DFT results

Compound; System; Theory; Remark; Energy of mixing from SnSSe and GeSSe as such sheets [meV/atom]
ordered Sn0.5Ge0.5SSe; ultrathin sheet; revPBE; doubtful: it includes the strain energy of another functional's geometry; 18.82
ordered Sn0.25Ge0.75SSe; ultrathin sheet; GGA-PBE; doubtful: the cell and its end members may not have kept one structure; 15.41